Calculated properties

(110)-oriented Fe surface [Fm-3m], 4.8 Å film by WC (remark: doubtful: it includes the strain energy of another functional's geometry) => γ_surf 3.54 J/m² [measured: Fe (phase not stated): mean surface energy = 1.95 J/m² (crystal-vapor)]
(001)-oriented Nb4AlTe8 surface [F-43m], 5.6 Å film by revPBE (remark: doubtful: it includes the strain energy of another functional's geometry) => γ_surf 0.19 J/m²
ordered Hg0.75Zn0.25Se0.5Te0.5 [Cm] by Stillinger-Weber (force field) => volume per atom 29.3 Å^3/atom
ordered GaTe0.25Se0.75 [P2/m] by PBE+D3(BJ) => theoretical direct band gap 0.554 eV
(001)-oriented WMo2 surface [Fmmm], 13.3 Å film by PBE => workfunction 4.14 eV
ordered Zn0.5Cd2.5WN4 [P1] by PBEsol => electron effective mass 0.73 m0
SnGeSe4 [C2/m], sheet, 1 layer by PBE+D3(BJ) => mean NN distance 2.610 Å, thickness between the outermost atoms 3.150 Å, lattice parameter a 3.714 Å, b lattice parameter 6.435 Å
ordered W0.5Mo0.5O3 [Pm] by HSE06@PBE => theoretical direct band gap 3.904 eV